Relaxed structures from a DFT study of a free-standing (111) film of 6 cation layers cut from polar orthorhombic (Pca21) Hf0.5Zr0.5O2; polar axis c, Hf and Zr in alternate planes, with 1 × (OH⁻ added on the positive face and H⁺ added on the negative face), doped with 2 Gd for Hf and 1 O vacancy per 45 Å² cell

They can include metastable forms, forms that only their symmetry keeps from distorting, and reference structures, such as a clean host or a free molecule. Many lattices were held, and may come from another functional. Learned potentials proposed many of the starting structures, and made any amorphous part.

A film (2 Gd, 2 H, 10 Hf, 48 O and 12 Zr atoms), relaxed in r2SCAN+rVV10:
74
Lattice="7.1419 0 0 3.5415 6.3552 0 0 0 32.8" pbc="T T F"
H 5.733 5.357 6.998
O 5.73 4.608 7.603
O 0.759 0.357 8.058
O 8.718 5.727 8.104
O 3.67 2.546 8.261
Zr 3.617 4.908 8.736
Hf 5.253 1.3 9.021
Zr 1.846 1.738 9.012
O 6.879 2.607 9.011
Hf 7.189 4.658 9.131
O 3.375 0.314 9.653
O 9.091 3.754 9.793
O 5.051 4.702 10.101
O 6.372 0.054 10.267
O 4.64 2.074 10.916
O 1.596 1.439 11.038
O 7.25 4.637 11.312
Zr 3.49 0.467 11.799
Zr 5.351 3.711 11.898
Hf 8.824 3.379 11.957
Hf 7.18 0.242 12.088
O 3.334 4.515 12.209
O 6.971 2.304 12.589
O 5.463 5.786 12.781
O 5.177 0.225 12.891
O 2.869 2.047 13.14
O 8.178 4.089 13.888
O 5.162 3.447 14.002
O 7.257 0.3 14.322
Zr 7.035 2.477 14.725
Zr 8.924 5.721 14.837
Hf 5.23 5.377 14.921
Hf 3.595 2.274 15.029
O 3.366 0.17 15.065
O 3.38 4.316 15.555
O 5.448 1.447 15.704
O 1.604 2.218 15.813
O 6.432 4.07 16.091
O 8.73 5.473 16.945
O 4.606 6.089 16.858
O 3.674 2.319 17.272
Zr 3.451 4.501 17.698
Zr 1.794 1.391 17.77
Hf 5.25 1.039 17.865
O 6.93 2.175 17.968
Hf 7.152 4.279 17.96
O 6.922 6.328 18.461
O 8.997 3.464 18.639
O 5.177 4.208 18.761
O 9.959 6.092 19.075
O 4.652 1.724 19.821
O 1.58 1.148 19.889
O 7.232 4.318 20.225
Zr 3.462 0.12 20.576
Zr 5.331 3.439 20.729
Hf 8.798 3.025 20.801
O 3.351 4.176 20.885
Hf 10.637 6.343 20.982
O 6.905 2.085 21.425
O 5.373 5.551 21.561
O 8.613 6.02 21.765
O 2.951 1.602 21.996
O 5.097 3.343 22.922
O 8.72 3.481 22.867
O 7.073 0.172 23.149
Gd 6.923 2.327 23.696
Zr 3.415 2.456 23.728
Zr 8.835 5.434 23.767
Gd 5.164 5.393 23.886
O 4.788 1.088 24.407
O 7.134 4.658 24.568
O 3.285 4.342 24.679
O 1.801 1.361 24.863
H 2.013 1.37 25.802

A film (2 Gd, 2 H, 10 Hf, 48 O and 12 Zr atoms), relaxed in r2SCAN+rVV10:
74
Lattice="7.1419 0 0 3.5415 6.3552 0 0 0 32.8" pbc="T T F"
H 5.69 5.265 6.987
O 5.687 4.515 7.593
O 0.714 0.265 8.05
O 8.675 5.633 8.095
O 3.627 2.454 8.251
Zr 3.572 4.815 8.727
Hf 5.21 1.207 9.012
Zr 1.802 1.646 9.003
O 6.836 2.515 9.004
Hf 7.145 4.566 9.121
O 3.332 0.221 9.643
O 9.048 3.662 9.785
O 5.007 4.61 10.091
O 9.869 6.316 10.26
O 4.598 1.982 10.907
O 1.553 1.346 11.029
O 7.207 4.544 11.302
Zr 3.449 0.374 11.789
Hf 8.78 3.287 11.948
Zr 5.309 3.619 11.887
Hf 7.137 0.149 12.081
O 3.291 4.421 12.201
O 6.929 2.211 12.58
O 5.421 5.693 12.771
O 5.134 0.131 12.883
O 2.826 1.955 13.129
O 8.132 3.996 13.88
O 5.122 3.353 13.991
O 7.215 0.207 14.314
Zr 6.991 2.384 14.716
Zr 8.882 5.625 14.831
Hf 5.19 5.282 14.91
Hf 3.553 2.18 15.014
O 3.323 0.076 15.055
O 3.338 4.221 15.541
O 5.404 1.352 15.692
O 1.563 2.125 15.799
O 6.378 3.974 16.093
O 4.57 5.992 16.847
O 8.679 5.37 16.934
O 3.628 2.224 17.259
Zr 1.748 1.299 17.749
Zr 3.414 4.399 17.686
Hf 5.207 0.943 17.845
O 6.892 2.077 17.946
Hf 7.088 4.18 17.97
O 6.885 6.238 18.456
O 8.952 3.375 18.647
O 5.118 4.123 18.783
O 9.93 5.99 19.038
O 4.645 1.635 19.795
O 1.536 1.053 19.869
O 7.16 4.21 20.235
Zr 3.414 0.054 20.556
Hf 8.75 2.945 20.791
Zr 5.279 3.319 20.8
O 3.307 4.107 20.911
Hf 3.48 6.242 20.916
O 6.884 1.936 21.434
O 5.359 5.489 21.597
O 8.571 5.948 21.711
O 2.965 1.624 21.917
O 8.525 3.454 22.855
O 5.124 3.23 22.972
O 10.544 6.319 23.102
Gd 6.915 2.081 23.711
Zr 8.863 5.333 23.671
Zr 3.281 2.259 23.79
Gd 5.108 5.296 23.895
O 4.746 0.872 24.372
O 1.789 1.178 24.581
O 3.221 4.22 24.651
O 7.119 4.449 24.886
H 7.219 4.694 25.813

A film (2 Gd, 2 H, 10 Hf, 48 O and 12 Zr atoms), relaxed in r2SCAN+rVV10:
74
Lattice="7.1419 0 0 3.5415 6.3552 0 0 0 32.6" pbc="T T F"
H 5.74 5.39 7.01
O 5.736 4.642 7.617
O 0.768 0.392 8.069
O 8.725 5.762 8.118
O 3.677 2.582 8.276
Zr 3.625 4.944 8.748
Hf 5.26 1.336 9.035
Zr 1.853 1.773 9.026
O 6.887 2.642 9.023
Hf 7.197 4.693 9.144
O 3.383 0.349 9.667
O 9.098 3.79 9.806
O 5.058 4.737 10.114
O 6.382 0.09 10.279
O 4.648 2.11 10.93
O 1.604 1.475 11.051
O 7.257 4.672 11.324
Zr 3.498 0.503 11.813
Zr 5.358 3.747 11.911
Hf 8.831 3.416 11.968
Hf 7.19 0.279 12.1
O 3.342 4.551 12.223
O 6.979 2.341 12.601
O 5.472 5.822 12.794
O 5.186 0.259 12.901
O 2.876 2.084 13.153
O 8.186 4.124 13.9
O 5.172 3.484 14.016
O 7.267 0.339 14.332
Zr 7.046 2.515 14.738
Zr 8.935 5.757 14.843
Hf 5.241 5.415 14.936
Hf 3.602 2.311 15.04
O 3.377 0.206 15.074
O 3.387 4.355 15.562
O 5.457 1.481 15.712
O 1.612 2.256 15.83
O 6.438 4.107 16.11
O 4.611 6.131 16.868
O 8.733 5.498 16.952
O 3.68 2.356 17.278
Zr 3.453 4.535 17.704
Zr 1.799 1.431 17.793
Hf 5.259 1.07 17.857
O 6.935 2.215 17.981
Hf 7.164 4.314 17.98
O 3.388 0.009 18.471
O 9.006 3.499 18.67
O 5.178 4.263 18.776
O 9.98 6.132 19.066
O 4.667 1.762 19.786
O 1.582 1.186 19.922
O 7.228 4.348 20.255
Zr 3.483 0.164 20.585
Zr 5.325 3.448 20.709
Hf 8.798 3.053 20.867
O 3.344 4.232 20.916
Hf 7.077 0.027 20.982
O 6.884 2.112 21.449
O 5.394 5.593 21.645
O 8.651 6.12 21.72
O 3.039 1.689 21.953
O 5.061 3.376 22.863
O 8.681 3.417 22.98
O 7.154 0.197 23.184
Gd 6.841 2.343 23.737
Zr 5.046 5.282 23.747
Zr 3.392 2.451 23.759
Gd 8.768 5.511 23.889
O 4.849 1.317 24.56
O 6.762 4.694 24.57
O 3.485 4.333 24.694
O 1.939 1.061 24.759
H 2.379 0.842 25.59

A film (2 Gd, 2 H, 10 Hf, 48 O and 12 Zr atoms), relaxed in r2SCAN+rVV10:
74
Lattice="7.1419 0 0 3.5415 6.3552 0 0 0 33" pbc="T T F"
H 5.719 5.168 7.007
O 5.728 4.403 7.591
O 0.754 0.137 8.059
O 8.723 5.507 8.1
O 3.664 2.362 8.255
Zr 3.619 4.688 8.739
O 6.897 2.398 8.94
Hf 5.271 1.092 8.987
Zr 1.834 1.542 8.991
Hf 7.175 4.441 9.127
O 3.364 0.114 9.605
O 9.08 3.555 9.795
O 5.079 4.475 10.095
O 9.914 6.214 10.261
O 4.708 1.848 10.874
O 1.576 1.258 11.03
O 7.223 4.418 11.34
Zr 3.484 0.259 11.728
Hf 8.818 3.166 11.943
Zr 5.289 3.517 11.924
Hf 7.104 0.084 12.107
O 3.348 4.345 12.127
O 6.911 2.156 12.57
O 5.44 5.748 12.835
O 8.599 6.179 12.916
O 3.129 1.878 12.999
O 8.666 3.605 14.023
O 5.112 3.51 14.122
O 7.04 0.118 14.323
Gd 6.931 2.342 14.858
Hf 3.37 2.456 14.903
Zr 8.821 5.498 14.919
Zr 5.047 5.441 15.008
O 4.842 1.174 15.511
O 1.869 1.268 15.53
O 3.294 4.356 15.723
O 6.969 4.726 15.698
O 4.974 5.591 17.051
O 8.889 5.652 17.113
O 6.732 2.389 17.225
O 3.605 2.487 17.395
Zr 6.977 4.525 17.83
Hf 5.151 1.203 17.869
Gd 1.611 1.351 17.877
Zr 3.393 4.508 17.971
O 3.464 0.069 18.662
O 8.696 3.605 18.681
O 5.265 4.099 18.896
O 6.819 0.16 18.965
O 4.838 1.753 19.903
O 1.712 1.362 20.146
O 7.187 4.521 20.488
O 3.339 4.382 20.645
Zr 3.501 0.31 20.766
Zr 5.368 3.504 20.874
Hf 7.199 0.192 20.97
Hf 8.778 3.28 20.95
O 6.969 2.166 21.611
O 5.333 5.662 21.697
O 8.823 6.288 21.792
O 3.116 2.045 22.08
O 8.306 3.909 22.922
O 5.237 3.437 22.992
O 0.143 0.244 23.318
Zr 7.093 2.344 23.822
Hf 5.188 5.265 23.797
Zr 8.938 5.706 23.754
O 6.913 6.342 23.933
Hf 3.513 2.255 24.008
O 3.365 4.371 24.533
O 5.333 1.376 24.579
O 1.663 1.99 24.778
O 6.376 3.979 25.147
H 6.769 4.202 25.993

A film (2 Gd, 2 H, 10 Hf, 48 O and 12 Zr atoms), relaxed in r2SCAN+rVV10:
74
Lattice="7.1419 0 0 3.5415 6.3552 0 0 0 32.9" pbc="T T F"
H 5.737 5.226 7.003
O 5.747 4.46 7.587
O 0.769 0.193 8.054
O 8.742 5.554 8.095
O 3.684 2.418 8.255
Zr 3.639 4.742 8.738
O 6.918 2.454 8.933
Hf 5.296 1.141 8.981
Zr 1.854 1.595 8.986
Hf 7.192 4.497 9.122
O 3.388 0.17 9.599
O 9.1 3.607 9.802
O 5.096 4.537 10.093
O 9.932 6.263 10.256
O 4.745 1.895 10.873
O 1.596 1.309 11.018
O 7.236 4.473 11.337
Zr 3.5 0.315 11.724
Hf 8.84 3.222 11.933
Zr 5.314 3.564 11.92
Hf 7.117 0.139 12.109
O 3.368 4.404 12.131
O 6.964 2.214 12.567
O 5.455 5.823 12.852
O 8.599 6.222 12.917
O 3.145 1.949 12.973
O 5.177 3.556 14.077
O 8.698 3.675 14.067
O 7.039 0.174 14.309
Gd 6.981 2.396 14.855
Hf 3.448 2.52 14.875
Zr 8.866 5.548 14.936
Zr 5.108 5.541 15.005
O 4.93 1.244 15.479
O 1.974 1.264 15.468
O 3.438 4.423 15.683
O 6.861 4.765 15.82
O 8.852 5.497 17.075
O 4.658 6 17.087
O 7.156 2.404 17.226
O 3.4 2.503 17.217
Zr 1.788 1.424 17.801
Gd 5.232 1.311 17.869
Zr 3.428 4.564 17.886
Hf 7.21 4.452 17.952
O 3.345 0.062 18.558
O 5.299 3.904 18.627
O 8.88 3.535 18.792
O 10.135 6.277 19.133
O 1.598 1.279 19.968
O 4.581 1.831 20.021
O 7.172 4.475 20.268
Zr 3.436 0.275 20.687
Zr 5.35 3.502 20.823
Hf 8.757 3.195 20.933
O 3.354 4.294 20.876
Hf 7.151 0.106 21.013
O 6.92 2.116 21.532
O 5.365 5.597 21.671
O 8.72 6.258 21.783
O 2.815 1.868 22.119
O 5.118 3.303 22.91
O 8.108 3.897 22.86
O 0.089 0.16 23.285
Zr 8.84 5.633 23.724
Zr 7.002 2.264 23.775
Hf 5.105 5.135 23.753
Hf 3.395 2.138 23.99
O 6.797 6.249 24.039
O 5.252 1.282 24.526
O 3.262 4.278 24.458
O 1.546 1.993 24.781
O 6.21 3.843 25.114
H 6.679 4.14 25.897

A film (2 Gd, 2 H, 10 Hf, 48 O and 12 Zr atoms), relaxed in r2SCAN+rVV10:
74
Lattice="7.1419 0 0 3.5415 6.3552 0 0 0 33" pbc="T T F"
H 5.645 5.139 7.019
O 5.652 4.37 7.6
O 0.693 0.111 8.044
O 8.646 5.47 8.092
O 3.592 2.327 8.246
Zr 3.551 4.662 8.731
O 6.829 2.367 8.934
Hf 5.198 1.062 8.973
Zr 1.766 1.513 8.985
Hf 7.108 4.41 9.13
O 3.294 0.081 9.604
O 9.017 3.527 9.804
O 4.986 4.448 10.109
O 9.858 6.169 10.23
O 4.654 1.81 10.857
O 1.513 1.236 11.024
O 7.143 4.38 11.332
Zr 3.418 0.236 11.725
Hf 8.744 3.137 11.947
Zr 5.219 3.476 11.932
Hf 7.041 0.048 12.071
O 3.274 4.309 12.195
O 6.841 2.113 12.536
O 5.354 5.715 12.813
O 8.556 6.119 12.859
O 3.096 1.869 12.982
O 5.253 3.441 14.13
O 8.446 3.494 14.055
O 6.993 0.262 14.282
Zr 6.882 2.262 14.752
Hf 3.336 2.43 14.921
Zr 8.773 5.501 14.889
Hf 5.014 5.477 14.955
O 1.842 1.175 15.447
O 4.878 1.204 15.412
O 3.304 4.411 15.365
O 6.899 4.991 15.568
O 6.918 2.505 16.775
O 4.906 5.46 17.054
O 8.885 5.487 17.053
O 3.344 2.619 17.173
Zr 6.909 4.577 17.699
Gd 1.562 1.368 17.866
Gd 5.132 1.374 17.875
Zr 3.314 4.506 18.009
O 3.35 0.066 18.629
O 6.921 0.285 18.845
O 5.403 3.584 18.765
O 8.419 3.594 18.776
O 3.334 4.289 20.041
O 1.74 1.477 20.253
O 4.967 1.463 20.282
O 6.91 4.617 20.661
Zr 3.342 0.305 20.849
Hf 6.927 0.428 20.837
Zr 5.128 3.543 20.905
Hf 8.691 3.54 20.909
O 6.947 2.31 21.639
O 8.968 5.624 21.628
O 4.848 5.663 21.635
O 3.316 2.683 21.952
O 3.363 0.145 22.935
O 5.435 3.731 23.161
O 8.395 3.734 23.211
O 6.92 0.403 23.292
Zr 6.909 2.384 23.742
Hf 5.098 5.72 23.71
Zr 8.694 5.726 23.711
Hf 3.345 2.613 23.917
O 1.697 1.496 24.519
O 5.008 1.534 24.536
O 3.375 4.573 24.553
O 6.832 5.072 25.05
H 6.815 5.314 25.981

A film (2 Gd, 2 H, 10 Hf, 48 O and 12 Zr atoms), relaxed in r2SCAN+rVV10:
74
Lattice="7.1419 0 0 3.5415 6.3552 0 0 0 33.2" pbc="T T F"
H 4.516 6.003 7.003
O 4.636 5.961 7.955
O 3.504 2.69 8.45
O 8.767 5.46 8.411
O 6.999 2.693 8.739
Gd 5.222 1.368 9.225
Zr 3.415 4.604 9.177
Gd 1.698 1.499 9.287
Zr 7.297 4.529 9.575
O 3.42 0.18 10.048
O 5.207 4.345 10.197
O 9.052 3.661 10.306
O 6.821 0.098 10.408
O 4.694 1.991 11.36
O 1.664 1.411 11.517
O 7.249 4.557 11.737
Zr 3.511 0.427 12.158
Zr 5.367 3.66 12.263
Hf 7.227 0.226 12.416
Hf 8.862 3.302 12.409
O 3.393 4.483 12.437
O 6.983 2.261 12.996
O 5.465 5.74 13.133
O 5.241 0.102 13.207
O 2.945 2.033 13.559
O 8.238 4.032 14.31
O 5.197 3.422 14.387
O 0.153 0.265 14.7
Zr 7.069 2.442 15.126
Zr 8.969 5.699 15.209
Hf 5.269 5.346 15.299
O 3.416 0.127 15.412
Hf 3.634 2.245 15.436
O 3.415 4.288 15.941
O 5.484 1.409 16.096
O 1.64 2.174 16.216
O 6.452 4.032 16.491
O 4.662 6.057 17.242
O 8.752 5.436 17.329
O 3.706 2.275 17.667
Zr 3.487 4.462 18.077
Hf 5.282 0.996 18.249
Zr 1.824 1.359 18.177
O 6.96 2.144 18.379
Hf 7.181 4.254 18.364
O 6.967 6.298 18.889
O 9.032 3.438 19.05
O 5.192 4.184 19.162
O 10.036 6.057 19.427
O 4.69 1.687 20.194
O 1.644 1.116 20.302
O 7.251 4.297 20.606
Zr 3.496 0.122 21.009
Zr 5.387 3.347 21.125
Hf 8.817 3.043 21.247
O 3.375 4.161 21.329
Hf 3.603 6.291 21.301
O 6.975 1.95 21.85
O 5.439 5.454 21.978
O 8.764 6.149 22.086
O 2.941 1.714 22.395
O 5.193 3.158 23.222
O 8.184 3.736 23.163
O 3.686 6.354 23.564
Zr 8.91 5.473 24.02
Zr 7.059 2.105 24.069
Hf 5.172 4.989 24.054
Hf 3.476 1.987 24.287
O 6.873 6.093 24.336
O 5.323 1.125 24.836
O 3.331 4.125 24.769
O 1.62 1.817 25.051
O 6.285 3.692 25.412
H 6.751 3.986 26.197

A film (2 Gd, 2 H, 10 Hf, 48 O and 12 Zr atoms), relaxed in r2SCAN+rVV10:
74
Lattice="7.1419 0 0 3.5415 6.3552 0 0 0 33.1" pbc="T T F"
H 5.505 5.891 7.022
O 5.25 5.805 7.945
O 8.537 5.816 8.302
O 3.535 2.465 8.399
O 6.667 2.669 8.695
Gd 3.35 4.683 8.958
Zr 5.051 1.373 9.212
Gd 1.554 1.54 9.223
Zr 7.049 4.665 9.409
O 3.368 0.294 10.06
O 8.8 3.697 10.055
O 6.72 0.315 10.242
O 5.141 4.53 10.228
O 4.663 2.071 11.186
O 1.593 1.498 11.424
O 7.175 4.671 11.646
Zr 3.427 0.518 12.116
Zr 5.291 3.758 12.146
Hf 8.756 3.417 12.229
O 3.276 4.593 12.226
Hf 7.139 0.326 12.275
O 6.901 2.363 12.872
O 5.358 5.832 13.027
O 5.183 0.226 13.097
O 2.899 2.176 13.419
O 8.178 4.138 14.173
O 5.119 3.538 14.282
O 7.216 0.373 14.579
Zr 6.998 2.554 14.996
Zr 8.896 5.801 15.092
Hf 5.19 5.456 15.186
O 3.343 0.239 15.256
Hf 3.561 2.36 15.31
O 3.339 4.4 15.828
O 5.409 1.521 15.975
O 1.568 2.278 16.088
O 6.394 4.15 16.368
O 4.592 6.167 17.125
O 8.677 5.553 17.211
O 3.63 2.386 17.545
Zr 3.413 4.574 17.96
Hf 5.209 1.112 18.127
Zr 1.749 1.474 18.056
Hf 7.107 4.368 18.245
O 6.888 2.258 18.258
O 3.352 0.057 18.77
O 8.959 3.552 18.929
O 5.119 4.294 19.041
O 9.963 6.171 19.307
O 4.617 1.802 20.075
O 1.57 1.231 20.182
O 7.178 4.411 20.488
Zr 3.423 0.237 20.888
Zr 5.315 3.461 21.007
Hf 8.744 3.157 21.128
Hf 7.13 0.05 21.181
O 3.303 4.275 21.206
O 6.902 2.065 21.732
O 5.365 5.569 21.859
O 8.691 6.262 21.967
O 2.869 1.829 22.275
O 8.113 3.85 23.044
O 5.12 3.273 23.103
O 0.071 0.113 23.444
Zr 6.987 2.22 23.948
Hf 5.098 5.104 23.936
Zr 8.837 5.588 23.902
Hf 3.402 2.102 24.168
O 6.8 6.207 24.213
O 5.249 1.241 24.715
O 3.259 4.239 24.652
O 1.547 1.93 24.932
O 6.214 3.807 25.293
H 6.679 4.1 26.078

A film (2 Gd, 2 H, 10 Hf, 48 O and 12 Zr atoms), relaxed in r2SCAN+rVV10:
74
Lattice="7.1419 0 0 3.5415 6.3552 0 0 0 33.1" pbc="T T F"
H 4.919 5.781 7.007
O 5.036 5.703 7.959
O 8.94 5.727 8.255
O 3.713 2.588 8.465
O 6.845 2.363 8.628
Zr 3.395 4.606 9.138
Zr 5.246 1.253 9.218
Gd 1.738 1.479 9.207
Gd 7.08 4.545 9.243
O 3.494 0.259 9.976
O 9.021 3.624 10.095
O 6.74 0.095 10.33
O 5.05 4.484 10.27
O 4.841 1.956 11.192
O 1.653 1.388 11.401
O 7.223 4.539 11.642
Zr 3.521 0.402 12.065
Zr 5.37 3.654 12.184
Hf 7.226 0.212 12.341
Hf 8.824 3.312 12.259
O 3.351 4.48 12.364
O 7.002 2.242 12.918
O 5.235 0.112 13.119
O 5.464 5.744 13.051
O 2.99 2.035 13.406
O 8.25 4.018 14.2
O 5.204 3.424 14.295
O 0.146 0.249 14.604
Zr 7.074 2.435 15.031
Zr 8.966 5.679 15.109
Hf 5.271 5.342 15.207
O 3.417 0.123 15.307
Hf 3.635 2.236 15.31
O 3.419 4.275 15.842
O 5.482 1.404 15.988
O 1.651 2.156 16.099
O 6.467 4.031 16.389
O 4.664 6.049 17.143
O 8.757 5.429 17.227
O 3.709 2.267 17.56
Zr 3.492 4.451 17.974
Hf 5.287 0.992 18.14
Zr 1.834 1.353 18.07
O 6.968 2.136 18.265
Hf 7.187 4.247 18.263
O 6.972 6.291 18.783
O 9.037 3.428 18.945
O 5.198 4.174 19.057
O 10.037 6.05 19.323
O 4.694 1.681 20.088
O 1.648 1.107 20.195
O 7.256 4.289 20.502
Zr 3.501 0.115 20.902
Zr 5.392 3.339 21.021
Hf 8.822 3.033 21.142
O 3.38 4.153 21.222
Hf 3.607 6.283 21.193
O 6.98 1.942 21.745
O 5.443 5.446 21.872
O 8.768 6.141 21.981
O 2.946 1.707 22.289
O 5.197 3.15 23.117
O 8.19 3.728 23.058
O 3.69 6.346 23.458
Hf 5.176 4.982 23.949
Zr 8.914 5.465 23.915
Zr 7.064 2.097 23.962
Hf 3.48 1.979 24.182
O 6.877 6.085 24.228
O 5.327 1.118 24.728
O 3.336 4.117 24.665
O 1.624 1.808 24.945
O 6.29 3.684 25.306
H 6.755 3.976 26.093
